Task: estimate the AM05 result for a neutral In vacancy (site 1 of 2) in RbYIn2Cl6 (R3) (30-atom cell).
Answer: total magnetic moment per cell 1 μ_B and max. atomic spin moment m_s 0.226 μ_B

Q: What does DFT (r2SCAN) give for silicon substituting for phosphorus (site 1 of 2) in monoclinic Na1 O7 P2 Y1 (P2₁) (site fraction 1/8)?
A: The total magnetic moment per cell is 1 μ_B and the max. atomic spin moment m_s is 0.390 μ_B.

Q: What does DFT (r2SCAN) give for nitrogen substituting for sulfur (site 1 of 2) in hexagonal K1 S1 (P6̄2m) (site fraction 1/18)?
A: The total magnetic moment per cell is 1 μ_B and the max. atomic spin moment m_s is 0.466 μ_B.

Q: What does PBEsol+D3(BJ) give for bismuth substituting for silicon in monoclinic S2 Si1 (P2₁/c) (site fraction 1/12)?
A: The total magnetic moment per cell is 0.999 μ_B and the max. atomic spin moment m_s is 0.183 μ_B.

Task: estimate the GAM result for arsenic substituting for tungsten (5-fold site) in triclinic La2 O9 W2 (P1̄) (site fraction 1/4).
Answer: total magnetic moment per cell 1 μ_B and max. atomic spin moment m_s 0.481 μ_B

Q: What does DFT (r2SCAN) give for silver substituting for platinum in tetragonal Cr1 Pd6 Pt1 (P4/mmm) (site fraction 1/4) (remark: doubtful)?
A: The total magnetic moment per cell is 8.944 μ_B.

Task: estimate the DFT-PBEsol result for ruthenium substituting for rhodium in cubic H6 K1 Rh1 Sr1 (F4̄3m) (site fraction 1/8).
Answer: total magnetic moment per cell 1 μ_B and max. atomic spin moment m_s 0.566 μ_B

Task: estimate the DFT (LDA) result for nitrogen substituting for oxygen in hexagonal Ca4 Cl6 O1 (P6₃mc) (site fraction 1/4).
Answer: total magnetic moment per cell 1 μ_B and max. atomic spin moment m_s 0.722 μ_B

Q: What does DFT-PBEsol give for bismuth substituting for vanadium (9-fold site) in orthorhombic O7 Sr1 V3 (Pmmn) (site fraction 1/12)?
A: The total magnetic moment per cell is 10 μ_B and the max. atomic spin moment m_s is 0.722 μ_B.

Task: estimate the DFT-PBEsol result for tellurium substituting for ruthenium in FeSi-type RuSi (site fraction 1/16) (remark: doubtful: the moment doesn't fit the electron count, so bands are partly filled on this k-mesh).
Answer: total magnetic moment per cell 0.765 μ_B and max. atomic spin moment m_s 0.078 μ_B

Task: estimate the DFT-PBEsol result for vanadium substituting for tin in tetragonal Co1 Cu2 Se4 Sn1 (I4̄2m) (site fraction 1/4) (remark: doubtful: the moment doesn't fit the electron count, so bands are partly filled on this k-mesh).
Answer: total magnetic moment per cell 1.143 μ_B and max. atomic spin moment m_s 1.817 μ_B

Task: estimate the DFT (r2SCAN) result for sulfur substituting for phosphorus in tetragonal Al3 Cu1 P2 Se2 (P4̄m2) (site fraction 1/8) (remark: doubtful).
Answer: total magnetic moment per cell 0.324 μ_B and max. atomic spin moment m_s 0.011 μ_B